DFT results

Formula, Symmetry, System, Functional, Result
MgSc3Fe2, P4/mmm, "(110) surface, 11.0 Å film", HSE06, calculated band gap 0.0 eV
intermetallic SrCo₂Ga₂, P4/nmm, -, MACE-MPA-0 (machine-learned potential), lowest optical phonon at the zone centre (negative if imaginary) 67.58 cm⁻¹